{"formula": "tetragonal ReBaF8", "sg": "P4/nmm", "xc": "r2SCAN shifted to the HSE06 gap", "refractive index at long wavelengths": 1.69, "electronic permittivity": 2.86, "refractive index at 589 nm": 1.71, "birefringence at long wavelengths": 0.039, "birefringence at 589 nm": 0.038, "Abbe number": 45}
{"formula": "orthorhombic Pd2RhTi3", "sg": "Pmmm", "xc": "r2SCAN meta-GGA", "elastic constant (C44) [GPa]": 72.2, "elastic constant (C55) [GPa]": 28.8, "elastic constant (C66) [GPa]": 73.6}
{"formula": "CsBeMnS3", "sg": "Cmcm", "xc": "r2SCAN shifted to the HSE06 gap", "refractive index at long wavelengths": 2.39, "electronic permittivity": 5.69, "refractive index at 589 nm": 2.83, "birefringence at long wavelengths": 0.342, "birefringence at 589 nm": 1.053, "onset of direct absorption at 1 per μm [eV]": 2.18}
{"formula": "SmTl", "sg": "P4/mmm", "xc": "r2SCAN meta-GGA", "states at the Fermi level per eV per atom of its element (Sm 5d)": 0.82, "states at the Fermi level per eV per atom of its element (Tl 6s)": 0.038, "states at the Fermi level per eV per atom of its element (Tl 6p)": 0.25}
{"formula": "tetragonal ordered HgTe0.75S0.25", "sg": "P-4m2", "xc": "r2SCAN+rVV10", "states at the Fermi level [per eV per atom]": 0.006}
{"formula": "tetragonal Al4ZnCu15", "sg": "P4/mmm", "xc": "r2SCAN meta-GGA", "formation energy [eV/atom]": -0.17}
{"formula": "orthorhombic ErAsTe", "sg": "Pnma", "xc": "r2SCAN meta-GGA", "remark": "4f levels left out", "computed band gap [eV]": 0.36}
{"formula": "orthorhombic ZrScCuS4", "sg": "Imma", "xc": "r2SCAN with spin–orbit coupling", "valence spin splitting [meV]": 0.00, "valence spin splitting coefficient α [eV Å]": 0.00, "conduction spin splitting [meV]": 0.00, "conduction spin splitting coefficient α [eV Å]": 0.00}
{"formula": "orthorhombic Pd5CaSb2", "sg": "Immm", "xc": "r2SCAN meta-GGA", "quadrupole coupling size (Sb) [MHz]": 187, "highest NQR line (Sb) [MHz]": 53.9}
{"formula": "tetragonal In2PdBaGe", "sg": "I4mm", "xc": "r2SCAN meta-GGA", "interband ε2 (0.5 eV)": 31, "interband ε2 (0.75 eV)": 13, "interband ε2 (1 eV)": 11, "interband ε2 (1.25 eV)": 16, "interband ε2 (1.5 eV)": 17, "interband ε2 (2 eV)": 22}
{"formula": "orthorhombic FeScSi2", "sg": "Pbam", "xc": "r2SCAN meta-GGA", "nearest neighbours (Fe–Si) [Å]": 2.32, "nearest neighbours (Si–Si) [Å]": 2.35, "nearest neighbours (Sc–Si) [Å]": 2.67}
{"formula": "monoclinic Np2CrCl8", "sg": "C2/m", "xc": "r2SCAN+U+rVV10", "hole mass (along b) [m_e]": 1.6}
{"formula": "trigonal AlAgTl2Cl6", "sg": "P-3m1", "xc": "r2SCAN+rVV10 shifted to the HSE06 gap", "refractive index at long wavelengths": 1.91, "electronic permittivity": 3.64, "refractive index at 589 nm": 1.95, "birefringence at long wavelengths": 0.013, "birefringence at 589 nm": 0.015, "Abbe number": 30}
{"formula": "Hf3CuZn12", "sg": "P4/mmm", "xc": "r2SCAN meta-GGA", "states at Fermi level with spin-orbit coupling [per eV per atom]": 0.33, "cohesive energy with spin-orbit coupling [eV/atom]": 2.66}
{"formula": "triclinic N4H14S2O8", "sg": "P-1", "xc": "HSE06 hybrid DFT", "computed least direct gap [eV]": 7.45, "computed band gap with spin-orbit coupling [eV]": 7.39}
{"formula": "orthorhombic Au3Sr2Ge5", "sg": "Ibam", "xc": "r2SCAN meta-GGA", "computed band gap with spin-orbit coupling [eV]": 0.00}